DFT results

## CaPt2Si2 (101) surface (space group P4/nmm), terminated by 2 Ca, with PtSi beneath and, on the other side, PtSi-terminated, with PtSi and PtSi beneath
DFT-r2SCAN results
γ_avg: 1.21 J/m2
half the trace of the mean surface stress tensor (tensile positive): 1.2 N/m